DFT results

Calculations on interstitial H (charge 0; with a neutral H atom or a hole on O) in amorphous InGaZnO4 (cooled at 270 K/ps) with r2SCAN meta-GGA (remark: not checked against measurements; a learned potential made the glass; such forms are almost never the stable ones; some sites aren't minima in HSE06; most sites ionize in HSE06) yield an rms width of the whole ESR spectrum from In, Ga and H hyperfine splittings (mean of 8 sites) of 19.4 mT, a lowest root-mean-square width of the overall ESR hyperfine envelope from In, Ga and H nuclei among 8 sites of 9.9 mT, a maximum standard deviation of the full EPR spectrum due to In, Ga and H hyperfine coupling among 8 sites of 30.9 mT and a site-to-site variability (1σ) of the overall EPR envelope width, taken as a standard deviation, from In, Ga and H hyperfine structure (8 sites) of 6.9 mT.